{"formula": "LaAu2GaAl", "sg": "I-4m2", "xc": "r²SCAN", "ε_2^inter(0.5 eV)": 45, "ε_2^inter(0.75 eV)": 31, "ε_2^inter(1 eV)": 23, "ε_2^inter(1.25 eV)": 25, "ε_2^inter(1.5 eV)": 19, "ε_2^inter(2 eV)": 19}
{"formula": "Ti3V intermetallic", "sg": "Fm-3m, No. 225", "xc": "r²SCAN", "ε_2^inter(0.5 eV)": 32, "ε_2^inter(0.75 eV)": 30, "ε_2^inter(1 eV)": 40, "ε_2^inter(1.25 eV)": 25, "ε_2^inter(1.5 eV)": 23, "ε_2^inter(2 eV)": 11}
{"formula": "Zr4RhAg", "sg": "P4/mmm", "xc": "r²SCAN", "ε_2^inter(3 eV)": 14, "ε_2^inter(5 eV)": 8.7}
{"formula": "ZrTi5N4", "sg": "C2/m", "xc": "r²SCAN", "ε_2^inter(0.5 eV)": 53, "ε_2^inter(0.75 eV)": 40, "ε_2^inter(1 eV)": 35, "ε_2^inter(1.25 eV)": 34, "ε_2^inter(1.5 eV)": 27, "ε_2^inter(2 eV)": 18}
{"formula": "MnPt2Au intermetallic", "sg": "P4/mmm, No. 123", "xc": "r²SCAN", "ε_2^inter(3 eV)": 15, "ε_2^inter(5 eV)": 6.1}
{"formula": "Cu15Al4Sn", "sg": "P4/mmm", "xc": "r²SCAN", "ε_2^inter(0.5 eV)": 58, "ε_2^inter(0.75 eV)": 20, "ε_2^inter(1 eV)": 7.2, "ε_2^inter(1.25 eV)": 4.6, "ε_2^inter(1.5 eV)": 4.4, "ε_2^inter(2 eV)": 6.8}
{"formula": "Ti2PtZn", "sg": "I4/mmm", "xc": "r²SCAN", "ε_2^inter(0.5 eV)": 59, "ε_2^inter(0.75 eV)": 52, "ε_2^inter(1 eV)": 33, "ε_2^inter(1.25 eV)": 25, "ε_2^inter(1.5 eV)": 19, "ε_2^inter(2 eV)": 13}
{"formula": "YNb2Ru5B2 (yttrium niobium ruthenium boride)", "sg": "Cmmm, No. 65", "xc": "r²SCAN", "ε_2^inter(3 eV)": 28, "ε_2^inter(5 eV)": 13}
{"formula": "V3CrMn4 intermetallic", "sg": "P4/mmm, No. 123", "xc": "r²SCAN", "ε_2^inter(3 eV)": 21, "ε_2^inter(5 eV)": 9.8}
{"formula": "Y2NiAl6Si4 (yttrium nickel aluminum silicide)", "sg": "R-3m, No. 166", "xc": "r²SCAN", "ε_2^inter(3 eV)": 17, "ε_2^inter(5 eV)": 11}
{"formula": "Y5SnTe5", "sg": "C2/m", "xc": "r2SCAN+rVV10", "ε_2^inter(3 eV)": 8.6, "ε_2^inter(5 eV)": 8.2}
{"formula": "TaNbWMo3", "sg": "P21/m", "xc": "r²SCAN", "ε_2^inter(0.5 eV)": 61, "ε_2^inter(0.75 eV)": 40, "ε_2^inter(1 eV)": 35, "ε_2^inter(1.25 eV)": 34, "ε_2^inter(1.5 eV)": 32, "ε_2^inter(2 eV)": 26}
{"formula": "LaAgGa2Al4", "sg": "P4/mmm", "xc": "r²SCAN", "ε_2^inter(0.5 eV)": 78, "ε_2^inter(0.75 eV)": 48, "ε_2^inter(1 eV)": 34, "ε_2^inter(1.25 eV)": 35, "ε_2^inter(1.5 eV)": 26, "ε_2^inter(2 eV)": 20}
{"formula": "C14 Mn2Ti", "xc": "r²SCAN", "ε_2^inter(3 eV)": 21, "ε_2^inter(5 eV)": 8.8}
{"formula": "NiIr4Ga5", "sg": "P4/mmm", "xc": "r²SCAN", "ε_2^inter(0.5 eV)": 46, "ε_2^inter(0.75 eV)": 40, "ε_2^inter(1 eV)": 33, "ε_2^inter(1.25 eV)": 26, "ε_2^inter(1.5 eV)": 23, "ε_2^inter(2 eV)": 15}
{"formula": "YbB2O4", "sg": "Pbcn, No. 60", "xc": "r²SCAN", "ε_2^inter(0.5 eV)": 0.42, "ε_2^inter(0.75 eV)": 0.22, "ε_2^inter(1 eV)": 0.20, "ε_2^inter(1.25 eV)": 1.7, "ε_2^inter(1.5 eV)": 2.4, "ε_2^inter(2 eV)": 1.5}
{"formula": "Rh2AgSn4 intermetallic", "sg": "R-3m, No. 166", "xc": "r²SCAN", "ε_2^inter(3 eV)": 13, "ε_2^inter(5 eV)": 6.6}
{"formula": "PdAu5Ga4 intermetallic", "sg": "C2/m, No. 12", "xc": "r²SCAN", "ε_2^inter(0.5 eV)": 105, "ε_2^inter(0.75 eV)": 75, "ε_2^inter(1 eV)": 40, "ε_2^inter(1.25 eV)": 26, "ε_2^inter(1.5 eV)": 22, "ε_2^inter(2 eV)": 14}
{"formula": "Pt9Ca3GeB2", "sg": "P-3m1, No. 164", "xc": "r²SCAN", "ε_2^inter(3 eV)": 10, "ε_2^inter(5 eV)": 5.6}
{"formula": "Ir2ZnAl8 intermetallic", "sg": "C2/m, No. 12", "xc": "r²SCAN", "ε_2^inter(0.5 eV)": 41, "ε_2^inter(0.75 eV)": 34, "ε_2^inter(1 eV)": 32, "ε_2^inter(1.25 eV)": 32, "ε_2^inter(1.5 eV)": 24, "ε_2^inter(2 eV)": 25}
{"formula": "YNi2Ge (yttrium nickel germanide)", "sg": "P63/mmc, No. 194", "xc": "r²SCAN", "ε_2^inter(0.5 eV)": 43, "ε_2^inter(0.75 eV)": 16, "ε_2^inter(1 eV)": 9.3, "ε_2^inter(1.25 eV)": 8.7, "ε_2^inter(1.5 eV)": 11, "ε_2^inter(2 eV)": 11}
{"formula": "Ca2LaPt2 intermetallic", "sg": "P21/m, No. 11", "xc": "r²SCAN", "ε_2^inter(3 eV)": 8.6, "ε_2^inter(5 eV)": 5.9}
{"formula": "Ta3V8Mo intermetallic", "sg": "P3m1, No. 156", "xc": "r²SCAN", "ε_2^inter(0.5 eV)": 60, "ε_2^inter(0.75 eV)": 50, "ε_2^inter(1 eV)": 49, "ε_2^inter(1.25 eV)": 45, "ε_2^inter(1.5 eV)": 43, "ε_2^inter(2 eV)": 38}
{"formula": "Zr3Ta intermetallic", "sg": "Pmmn, No. 59", "xc": "r²SCAN", "ε_2^inter(3 eV)": 18, "ε_2^inter(5 eV)": 11}
{"formula": "HfCoIrGa", "sg": "F-43m", "xc": "r²SCAN", "ε_2^inter(0.5 eV)": 32, "ε_2^inter(0.75 eV)": 30, "ε_2^inter(1 eV)": 13, "ε_2^inter(1.25 eV)": 9.5, "ε_2^inter(1.5 eV)": 14, "ε_2^inter(2 eV)": 12}
{"formula": "Sr3Cu2Zn4 intermetallic", "sg": "P-6m2, No. 187", "xc": "r²SCAN", "ε_2^inter(0.5 eV)": 65, "ε_2^inter(0.75 eV)": 25, "ε_2^inter(1 eV)": 14, "ε_2^inter(1.25 eV)": 16, "ε_2^inter(1.5 eV)": 18, "ε_2^inter(2 eV)": 7.4}
{"formula": "SrMgAgIn2 intermetallic", "sg": "Imm2, No. 44", "xc": "r²SCAN", "ε_2^inter(3 eV)": 12, "ε_2^inter(5 eV)": 3.2}
{"formula": "Li2AuSn2", "sg": "I41/amd", "xc": "r²SCAN", "ε_2^inter(3 eV)": 16, "ε_2^inter(5 eV)": 5.3}
{"formula": "NdMn2Si2", "sg": "I4/mmm", "xc": "r²SCAN", "ε_2^inter(0.5 eV)": 19, "ε_2^inter(0.75 eV)": 23, "ε_2^inter(1 eV)": 19, "ε_2^inter(1.25 eV)": 20, "ε_2^inter(1.5 eV)": 18, "ε_2^inter(2 eV)": 17}
{"formula": "ZnGa3", "sg": "P4/mmm", "xc": "r²SCAN", "ε_2^inter(0.5 eV)": 96, "ε_2^inter(0.75 eV)": 58, "ε_2^inter(1 eV)": 44, "ε_2^inter(1.25 eV)": 28, "ε_2^inter(1.5 eV)": 20, "ε_2^inter(2 eV)": 16}
{"formula": "Mg5AuGa4 intermetallic", "sg": "P4/mmm, No. 123", "xc": "r²SCAN", "ε_2^inter(0.5 eV)": 138, "ε_2^inter(0.75 eV)": 44, "ε_2^inter(1 eV)": 20, "ε_2^inter(1.25 eV)": 9.9, "ε_2^inter(1.5 eV)": 9.3, "ε_2^inter(2 eV)": 4.7}
{"formula": "Nb5Mo4Zn", "sg": "P4/mmm", "xc": "r²SCAN", "ε_2^inter(0.5 eV)": 124, "ε_2^inter(0.75 eV)": 72, "ε_2^inter(1 eV)": 46, "ε_2^inter(1.25 eV)": 42, "ε_2^inter(1.5 eV)": 35, "ε_2^inter(2 eV)": 28}